First-principles data

[r²SCAN+rVV10] Bi_1 on clean MgO(100): minimum adatom–O distance in the ground-state adsorption geometry = 2.29 Å, had at the global-minimum site (zero at the clean surface's outermost atom) = 2.38 Å, net atomic charge from Bader analysis at the most stable site = -0.18 e, Hirshfeld spin moment (absolute value) of the adsorbed atom at its global-minimum adsorption site = 0.80 μB